Formula  Symmetry  Case  Theory  Remark  Result
Ca4FeO5 (calcium iron oxide)  I4/m  (100) surface plane, 7.3 Å slab  r2SCAN  -  mean NN distance 2.175 Å; separation of the film's two opposite outermost atomic planes 6.926 Å; shortest interatomic distance 2.060 Å
Co-Ag-Al compound CoAg3Al3  R3m  (11-20) surface plane, 5.7 Å slab  r2SCAN  doubtful: the cells may differ in a second way, such as a distortion that only some of them made, so their differences needn't come from the stated change  mean NN distance 2.571 Å